Calculated properties

1. nickel pyrovanadate (P2₁/c), at 300 K: r2SCAN+U cubic-to-harmonic force ratio in percent at classical thermal displacements 15, four-phonon scattering as a percentage of all scattering of heat-carrying phonons 4, 100 × κ_C/(κ_P + κ_C) 6
2. ordered Rb₃AuI₁.₅Br₀.₅ (C2/m): r²SCAN hole Fröhlich mass 6.0 m0, electron Fröhlich mass 0.82 m0